{"formula": "MgYSn2", "sg": "I4/mmm", "case": "(100) surface, 9.0 Å film", "xc": "HSE", "E_vac − E_F [eV]": 3.4}
{"formula": "TiTaPtAl3", "sg": "Amm2", "case": "(010) surface, 11.6 Å film", "xc": "GGA-PBEsol", "E_vac − E_F [eV]": 4.3}
{"formula": "NaBa2RuO6", "case": "(110)-oriented film, about 12 Å thick, with N for the outermost O", "xc": "GGA-PBEsol", "E_vac − E_F [eV]": 4.9}
{"formula": "MgLa3Zn4", "sg": "R-3m", "case": "(10-10) surface, 4.4 Å film", "xc": "r²SCAN", "E_vac − E_F [eV]": 3.0}
{"formula": "Ru4Ir4Ni", "sg": "I4/mmm", "case": "(001) surface, 7.5 Å film", "xc": "r²SCAN", "E_vac − E_F [eV]": 5.3}
{"formula": "ZrTa5Ru6", "sg": "P2/m", "case": "(001) surface, 6.8 Å film", "xc": "rMS-RPBEl", "E_vac − E_F [eV]": 4.5}
{"formula": "Fe2O3", "sg": "R-3c", "case": "(10-11) surface, 5.8 Å film", "xc": "r²SCAN", "remark": "doubtful", "E_vac − E_F [eV]": 5.3, "observed": "Fe2O3 (γ, spinel type, Fd-3m): work function 3.9 eV"}
{"formula": "SrPd2Ge2", "sg": "I4/mmm", "case": "(100) surface, 8.7 Å film", "xc": "GGA-PBEsol", "E_vac − E_F [eV]": 3.9}
{"formula": "Pt3Te2", "sg": "R32", "case": "(10-11) surface, 14.1 Å film", "xc": "r²SCAN", "E_vac − E_F [eV]": 4.5}
{"formula": "Z-phase TaCrN", "sg": "P4/nmm", "case": "(100) surface, 4.5 Å film", "xc": "GGA-PBEsol", "remark": "doubtful", "E_vac − E_F [eV]": 4.3}
{"formula": "CaRh2GaSi", "sg": "P4/nmm", "case": "(100) surface, 4.1 Å film", "xc": "SOGGA", "E_vac − E_F [eV]": 3.9}
{"formula": "Zr3Au2Zn4", "case": "(001)-oriented film, about 14 Å thick ({10-11} on the underlying hexagonal axes), with Mg for the outermost Zn", "xc": "HSE12s", "E_vac − E_F [eV]": 3.7}
{"formula": "SrMnSi", "case": "(100)-oriented film, about 10 Å thick (on the ordered crystal's own axes)", "xc": "r²SCAN", "E_vac − E_F [eV]": 3.1}
{"formula": "ScAu4", "sg": "I4/m", "case": "(001) surface, 4.0 Å film", "xc": "GGA-PBEsol", "E_vac − E_F [eV]": 4.5}
{"formula": "Rh2AgGa2", "sg": "P4/mbm", "case": "(100) surface, 14.2 Å film", "xc": "DFT-LDA", "E_vac − E_F [eV]": 4.8}
{"formula": "Y5RuCu4", "sg": "P4/mmm", "case": "(110) surface, 4.8 Å film", "xc": "GGA-PBEsol", "E_vac − E_F [eV]": 3.2}